First-principles data

| Formula | Symmetry | Theory | Result |
|---|---|---|---|
| Sc5ZrN6 | C2/m | DFT-r2SCAN | Re εr at 633 nm wavelength 4.0; imaginary part of the dielectric function at 633 nm 0.27 |
| Nd5O4(TeO3)2Cl3 | C2/m | DFT-r2SCAN | mean Bader charge on neodymium atoms 2.23 e; mean Bader charge on tellurium atoms 2.36 e; mean Bader charge on chlorine atoms -0.78 e; mean Bader charge on oxygen atoms -1.35 e |
| Pt3Zn8 | C2/m | DFT-r2SCAN | cell volume per atom 14.0 Å³ per atom |
| WRu3Ga2 | P4/mmm | DFT-r2SCAN | mean Bader charge on tungsten atoms 0.83 e; mean Bader charge on ruthenium atoms -0.64 e; mean Bader charge on gallium atoms 0.54 e |
| Ca7Pt2Ag2 | Imm2 | DFT-r2SCAN | Ca–Pt nearest-neighbor distance 2.94 Å; Ca–Ag nearest-neighbor distance 3.10 Å |
| NiInSb | F-43m | DFT-r2SCAN | elastic stiffness constant C11 155 GPa; elastic stiffness constant C12 63.4 GPa; elastic stiffness constant C44 33.2 GPa |
| Ba6Pt2Au | P-31m | r²SCAN+rVV10 | imaginary part of the interband dielectric function at 3 eV 1.9; imaginary part of the interband dielectric function at 5 eV 3.8 |
| Ba3GeTe4 | Pmn21 | r²SCAN+rVV10 | ΔHf -1.53 eV per atom |
| Sr3Cu4Si4 | Immm | DFT-r2SCAN | reflectance dip wavelength 420 nm; reflectivity at the dip 33 % |
| ScIr3Si7 | R-3c | DFT-r2SCAN | ΔHf -0.71 eV per atom |
| C28H28O2P2 | P-1 | r²SCAN+rVV10 | P-site Vzz -1.74 ×10²¹ V/m²; asymmetry parameter of the electric field gradient at P 0.44; O-site Vzz 8.39 ×10²¹ V/m²; asymmetry parameter of the electric field gradient at O 0.09; O quadrupolar coupling magnitude 5.19 MHz; highest NQR transition frequency for O 1.56 MHz |
| CaCuScS3 | P21/m | DFT-r2SCAN | elastic stiffness constant C44 34.7 GPa; elastic stiffness constant C55 38.7 GPa; elastic stiffness constant C66 48.8 GPa; elastic stiffness constant C15 -6.3 GPa; elastic stiffness constant C25 -0.4 GPa; elastic stiffness constant C35 6.6 GPa |
| K2B12H12 (potassium dodecahydro-closo-dodecaborate) | Fm-3 | DFT-r2SCAN | incompressibility 13 GPa |
| YCu2Sn2 | P21/m | DFT-r2SCAN | 5p orbital population per Sn atom (occupied states) 3.1; Sn 5p-band center vs. EF (occupied states) -3.25 eV |
| Y5Cu3 | P4/mmm | DFT-r2SCAN | intensity reflection coefficient at 450 nm 38 %; intensity reflection coefficient at 550 nm 53 %; intensity reflection coefficient at 633 nm 60 %; intensity reflection coefficient at 650 nm 61 % |
| CsNaPbF6 | P312 | DFT-r2SCAN | distance to the convex hull 23 meV per atom; cohesive energy (E_coh) 3.69 eV per atom; ρ 4.12 g/cc; energy of formation including the spin-orbit interaction -2.562 eV per atom |
| Na2ScCrF8 | Cmmm | r²SCAN+U | electron DOS effective mass 16 m_0; conduction band effective density of states Nc at room temperature 1.6e+21 cm^-3; spacing of the two lowest conduction bands in the spin channel of the CBM 0.33 eV; separation between the spin-up and spin-down conduction band minima 0.79 eV; valence-band density-of-states effective mass 17 m_0; effective DOS Nv (T = 300 K) 1.8e+21 cm^-3 |
| Ba2Zn3Al4Si | P-4m2 | DFT-r2SCAN | Ba-site Vzz -4.10 ×10²¹ V/m²; asymmetry parameter of the electric field gradient at Ba 0.45; Ba quadrupolar coupling magnitude 23.4 MHz; highest NQR transition frequency for Ba 12.1 MHz; Si-site Vzz -3.08 ×10²¹ V/m²; asymmetry parameter of the electric field gradient at Si 0.00 |
| MnIn2Br6Cl2 | C2/m | r²SCAN+U+rVV10 | distance to the convex hull 92 meV per atom; ρ 4.00 g/cc |
| Fr2AgSbI6 | Fm-3m | DFT-HSE06 | calculated minimum vertical gap between the valence and conduction bands 2.01 eV; calculated electronic band gap Eg with SOC included 0.78 eV; calculated smallest direct gap including spin–orbit coupling (SOC) 1.84 eV |
| CaPt2Sn2 | P21/m | DFT-r2SCAN | cell volume per atom 22.5 Å³ per atom |
| CaLaMg | P4/nmm | DFT-r2SCAN | magnetic moment at the La site 0.15 μ_B; magnetic moment at the Mg site -0.04 μ_B |
| Nb6GaSn | Pm-3 | DFT-r2SCAN | average spin moment per Nb atom including induced moments 0.28 μ_B |
| SrAgScSe3 | P21/m | DFT-r2SCAN | elastic stiffness constant C46 0.8 GPa |